First-principles data

Calculations on La2Pt (I4/mcm) with DFT (PBEsol) yield a bulk modulus of 58 GPa.
With PET-OMat-S (machine-learned potential), we obtain for TlMgGaCl6 (P312) a bulk modulus of 20 GPa.